DFT results

| Crystal | Space group | Case | Functional | Remark | Result | expt. |
|---|---|---|---|---|---|---|
| ordered W0.5Mo0.5O3 | P4mm | N at the O position (next to 1 W), with 16.7% nitrogen | PBE | - | cell parameter a 5.359 angstrom; c 4.067 angstrom; average distance from the dopant site to its nearest neighbor 1.813 angstrom; relative change in volume per atom 1.043 % | - |
| ScGe2SbS5 | P3m1 | 2D sheet, 1 monolayer | r²SCAN+rVV10 | doubtful | electron affinity (EA) 4.25 eV | - |
| Si3H | - | Sb at the Si position (site 2 of 3) in a sheet, on 1 of 24 sublattice sites | PBE | - | computed widest DOS gap near the Fermi level E_F 0.517 eV; computed energy gap between occupied and unoccupied states 0.000 eV | - |
| ordered Ge2.5Si1.5C | Cm | (010) surface, 3.7 Å thin film | PBE | - | electron affinity (EA) 4.30 eV | - |
| Cu3Au-type Pt3Ti | - | (111) surface, 13.5 Å thin film | PBEsol | - | average DOS within approximately ±0.2 eV of the Fermi level 0.400 states/eV per atom | - |
| BaSrTi2O6 | P4mm | neutral Ti vacancy (5-fold site), 30-atom cell | HSE06 | - | computed widest DOS gap near the Fermi level E_F 0.900 eV; computed energy gap between occupied and unoccupied states 0.000 eV; total spin moment m_s of the cell 4 μB; largest on-site spin moment 0.747 μB | Ba0.5Sr0.5TiO3 (alloy, Pm-3m): optical gap 3.05 eV (film, spin-coated at 5500 rpm on Si(100), annealed 850 C, reflectance Tauc plot) |
| AlAu | Pnma | - | PBEsol | - | formation energy per atom -0.43 eV atom⁻¹ | AlAu (phase not stated): formation enthalpy -18.5 kcal/mol (298 K) |
| rhombohedral tetraaluminium tricarbide | - | neutral C antisite on the Al site (4-fold site), (0001)-oriented, in-plane biaxial strain of -1.5%, supercell size 28 atoms | PBEsol | doubtful: the moment doesn't fit the electron count, so bands are partly filled on this k-mesh | total spin moment m_s of the cell 0.875 μB; largest on-site spin moment 0.157 μB | - |
| Ti3W3C5 | Cm | neutral Ti vacancy (site 1 of 2), 33-atom cell | LDA | - | average DOS within approximately ±0.4 eV of the Fermi level 0.327 states/eV per atom | - |
| SnAl2Zn3O8 | Cm | Ga at the Al position (site 2 of 2), on 1 of 4 sublattice sites | PBE0 | - | computed widest DOS gap near the Fermi level E_F 4.157 eV; computed energy gap between occupied and unoccupied states 4.157 eV | - |
| In2Ga2AlAs5 | R3m | (11-20) surface, 6.2 Å film | PBEsol | - | electron affinity (EA) 4.78 eV | - |
| ordered Mg0.5Cd0.5Cl2 | P2/c | 2D sheet, 1 monolayer | PBE0@PBE | - | computed smallest valence-to-conduction band gap at the same k-point 6.496 eV | - |
| InP | P4/nmm | sheet, 4 layers | LDA | doubtful | density of states at the Fermi level 0.258 states/eV per atom | - |
| Si3C | P3m1 | neutral missing Si atom (site 1 of 9), 36-site supercell | PBE | doubtful: the result may have an error that comes from the set-up or the analysis | mean outward relaxation of the nearest neighbours around the defect 0.627 angstrom | - |
| tungsten(IV) telluride | - | 2D sheet | HSEsol | - | computed widest DOS gap near the Fermi level E_F 1.529 eV; computed energy gap between occupied and unoccupied states 1.529 eV | - |
| Bi2Ca | Cmcm | (001) surface, 9.1 Å thin film | PBEsol | doubtful | average DOS within approximately ±0.2 eV of the Fermi level 0.459 states/eV per atom | - |
| Ga2PAs | Cm | neutral H interstitial, under -0.75% of biaxial strain in the (11-20) plane ({110} on the underlying cubic axes), 36-atom cell, from the pure elements | PBEsol+D3 | doubtful: it includes the strain energy of another functional's geometry | formation energy E_f 1.71 eV | - |
| Zn2BeS3 | P3m1 | neutral missing Zn atom (site 1 of 2), vs. pure elements, 24 atoms/cell | PBEsol | - | formation energy E_f 3.79 eV | - |
| Cd2Mn3Te5 | Cm | Se substituting for Te (site 4 of 5), 1 in 15 | PBEsol | not the ground state | cell parameter a 7.761 angstrom; b-axis length 4.480 angstrom; c 18.26 angstrom; average bond length at the dopant site (4 nearest neighbors) 2.577 angstrom; relative change in volume per atom -1.523 % | - |
| Sn2SiGe3 | P3m1 | neutral Ge antisite on the Si site, 24-site supercell | PBE+D3(BJ) | - | average DOS within approximately ±0.4 eV of the Fermi level 0.081 states/eV per atom | - |
| LuScO3 | C2/m | - | LAK | doubtful: it includes the strain energy of another functional's geometry | formation energy per atom -3.87 eV atom⁻¹ | - |
| wurtzite GaP | P63mc | (10-10) surface, 10.0 Å film | PBE+D3 | doubtful: it includes the strain energy of another functional's geometry | surface energy per unit area 0.88 J m-2 | GaP (zinc-blende, F-43m): surface energy 1.9 J/m² ((110) face) |
| In2Ag5Cd | I4/mmm | - | r2SCAN | doubtful: the cell and its end members may not have kept one structure | energy of mixing ΔE_mix (reference states: Ag3In and Cd3In, both in space group Pm-3m) -6.221 meV atom⁻¹ | - |
| BAl3N4 | Pm | - | optB88-vdW | - | computed bandgap energy 4.06 eV | - |
| Al2Ru | I4/mmm | neutral missing Ru atom, 27-atom simulation cell, Al-rich chemical potentials | WC | doubtful: it includes the strain energy of another functional's geometry | formation energy E_f 0.92 eV | - |
| Al2CuAgO4 | P-6m2 | H at the O position (next to 3 Al and 1 Cu), on 1 of 16 sublattice sites | PBE | doubtful | energy of substitution 4.86 eV | - |
| ordered Zr0.5Ti0.5O2 | C2/m | (110) surface, 11.0 Å thin film | r2SCAN | - | avg. NN distance r_NN 1.881 angstrom; distance between the top and bottom atomic planes of the slab 10.10 angstrom; minimum atomic pair distance r_min 1.746 angstrom | - |
| nickel diselenide | Pa-3 | neutral Ni antisite on the Se site, 24-atom simulation cell, Ni-rich chemical potentials | PBEsol | - | formation energy E_f 1.14 eV | - |
| Ga2InN3 | Cm | - | PBE | doubtful: it includes the strain energy of another functional's geometry | formation energy per atom -0.17 eV atom⁻¹ | - |
| α-trisilicon tetranitride | P31c | C at the N position (site 2 of 4), on 1 of 16 sublattice sites | SCAN | doubtful: it includes the strain energy of another functional's geometry | energy of substitution 3.52 eV | - |
| Na2ThF6 | P-62m | (10-10) surface, 15.6 Å film | r²SCAN+D4 | doubtful: it includes the strain energy of another functional's geometry | surface energy per unit area 0.39 J m-2 | - |
| SnBiSbTe4 | - | neutral Sb vacancy in a sheet, 28-atom cell | PBEsol | doubtful | WF 5.41 eV | - |